DFT results

[MVS] cubic Ba2BiTaO6 (space group Fm-3m), at 2.5 GPa: conduction-band effective mass = 0.91 m0
[HSE06@PBE] Al8As3PSb4 (space group C2), +0.75% uniaxial strain parallel to [010]: computed Eg (direct) = 1.878 eV